DFT results

Na3Ba3As2Bi (space group P-62m), at 3 GPa; vdW-DF3-opt2; mean electron effective mass 0.23 m_e
Co2Fe7 (space group P-3m1, no. 164), +1% biaxial strain in the (0001) plane; PBEsol; strain normal to the (0001) plane -0.584 %
B2 GaCo, +1.5% biaxial strain in the (111) plane, other dimensions held; AM05; density of states within about 0.2 eV of the Fermi level 0.730 states/eV per atom; mean Fermi velocity 2.609 10⁵ m/s; energy relative to the unstrained cell 7.470 meV/atom; mean in-plane stress, positive in tension 6.689 GPa
CClN (space group R3m, no. 160); r²SCAN+D3(BJ)+SOC; mean electron effective mass 1.04 m_e
SnSc6GeS4 (space group C2/m, no. 12), +1% uniaxial strain along [010]; SevenNet-0 (machine-learned potential); energy relative to the unstrained cell 0.346 meV/atom; uniaxial stress, positive in tension 0.528 GPa
MnCu4Te4 (space group I-42m, no. 121); PBEsol; lowest optical phonon at the zone centre (negative if imaginary) 56.61 cm⁻¹
Cu12Al3Ti (space group Fmm2, no. 42), -1% uniaxial strain along [100]; PBEsol; density of states within about 0.4 eV of the Fermi level 0.311 states/eV per atom; energy relative to the unstrained cell 0.967 meV/atom; uniaxial stress, positive in tension -2.404 GPa
Ga2Co2Ge (space group P-3m1, no. 164); PET-OMat-S (machine-learned potential); lowest optical phonon at the zone centre (negative if imaginary) 134.3 cm⁻¹